Calculations on V_O near the SiO₂/4H-SiC(112̄0) interface (z = 4.4 Å into a-SiO₂ (z = 0 at interface 1), bonding neighbors: 2 Si) with TASK (remark: one site in one model; shallow levels aren't counted) yield a stable charge across the gap of 4H-SiC of 0.00 e.

With RPBE//r2SCAN+rVV10, we obtain for the reaction toluidine → C7H8N* + H* (by C-H scission; toluidine = p-toluidine) on clean tungsten (110) surface (surface cell area 1.13 nm²) (remark: not checked against measurements) a reaction energy (from the separated reactants to the adsorbed products) of -1.64 eV.

With r2SCAN+rVV10, we obtain for the (101̄0) 180° domain wall in wurtzite Al₀.₈₇₀B₀.₁₃₀N (IDB* zigzag inversion boundary, a single random decoration of 216 lattice sites) (remark: not checked against measurements) a wall energy of 240 mJ/m² and a mean barrier for the wall to move one step, held flat of 501 mJ/m².

Calculations on an isolated pair of neutral Tc atoms (lowest electronic state found) with scalar-relativistic r2SCAN yield a highest occupied orbital energy (0.7 Å apart) of -4.02 eV, a highest occupied orbital energy (0.8 Å apart) of -4.29 eV, a highest occupied orbital energy (0.9 Å apart) of -4.15 eV, a highest occupied orbital energy (1 Å apart) of -4.17 eV, a highest occupied orbital energy (1.1 Å apart) of -3.63 eV and a highest occupied orbital energy (1.2 Å apart) of -3.47 eV.

Calculations on the 13 O atoms (those within 4 Å of the defect) at an O vacancy (charge +2; the missing O was bonded to 1 In, 2 Ga and 1 Zn; nearest metals Ga at 2.3 Å, In at 2.4 Å, Ga at 2.5 Å, Ga at 2.8 Å and Zn at 2.9 Å) in glassy InGaZnO₄ with r2SCAN (remark: not checked against measurements; a learned potential made the glass; without the cell's charged background, about 0.2 eV higher per unit of positive charge) yield a mean initial-state O 1s binding-energy shift (relative to the same atoms without the defect) of 0.34 eV.

With r2SCAN-D4//ωB97X-D3(BJ), we obtain for the gas-phase dissociative ionization e⁻ + ZrCpCl2 → ZrCl2⁺ + Cp + 2 e⁻ (remark: not checked against measurements) a thermochemical threshold energy at 0 K of 11.78 eV.

With HISS, we obtain for interstitial H near the interface of pseudomorphic Si on Si0.75Ge0.25(001) (1.3 Å into the Si from interface 1, bonded to 2 Si at charge +1, bonded to 1 Si at charge -1, Fermi level at the VBM of Si0.75Ge0.25, against H2 molecules) (remark: one site in one model; not checked against measurements) a formation energy (charge +1) of 0.85 eV, a formation energy (charge 0) of 1.79 eV and a formation energy (charge -1) of 2.52 eV.

Calculations on the reaction TiCpCl2* → TiCpCl* + Cl* on Al-terminated γ-TiAl(110) with harmonic transition-state theory on optB88-vdW//rev-vdW-DF2 (remark: the same calculation in rev-vdW-DF2 missed its lab check on barriers) yield a log10 of the forward rate constant in s⁻¹ (200 °C) of 9.8, a log10 of the forward rate constant in s⁻¹ (300 °C) of 10.4, a log10 of the forward rate constant in s⁻¹ (400 °C) of 10.7 and a log10 of the backward rate constant in s⁻¹ (300 °C, per site at unit coverages) of 11.5.

Calculations on ferroelectric orthorhombic (Pca2_1) ZrO₂ with 1.56% uncompensated oxygen vacancies (per O site) (epitaxial (001) film, +2% in-plane biaxial strain, Zr₃₂O₆₃ supercell, single domain, 1 = long axis, 3 = direction of P with fluorite as reference) with r2SCAN+rVV10 (remark: not checked against measurements) yield an elastic constant C11 of 265 GPa, an elastic constant C22 of 355 GPa, an elastic constant C33 of 323 GPa, an elastic constant C23 of 103 GPa, an elastic constant C13 of 71 GPa and an elastic constant C12 of 81 GPa.

Calculations on an excess hydrogen atom in a-Pd₈₀Si₂₀ (ensemble average over cells, no zero-point contribution) with r2SCAN (remark: this method missed its lab check on diffusion barriers; for H in metallic glasses such barriers are mostly above the measured ones; a learned potential made the glass) yield an activation energy of permeation (per atom, from H2 gas) of 0.20 eV and an activation energy of diffusion of 0.34 eV.

With scalar-relativistic Hartree-Fock, we obtain for an isolated neutral Ru–Os atom pair (most stable electronic state found, E = 0 for the dissociated atoms) (remark: not checked against measurements; lacks spin-orbit coupling, which matters here) an interaction energy (1.1 Å apart) of 143.1 eV, an interaction energy (1.2 Å apart) of 87.19 eV, an interaction energy (1.3 Å apart) of 52.78 eV, an interaction energy (1.4 Å apart) of 32.08 eV, an interaction energy (1.5 Å apart) of 19.86 eV and an interaction energy (1.6 Å apart) of 12.85 eV.

Calculations on the etch step (*Si)2(*SiCl)Si• + Br2(g) → (*Si)2(*SiCl)SiBr + Br(g) (the dangling bond taking Br from Br2) on Si(100)-(2×1), with one Cl on each dimer atom (1.18 nm² cell) with r2SCAN+rVV10 (remark: not checked against measurements; without the halogen atom's spin-orbit coupling) yield a reaction energy (from the separated reactants to the separated products) of -1.38 eV and a reaction energy (from the separated reactants to the adsorbed products, before desorption) of -1.73 eV.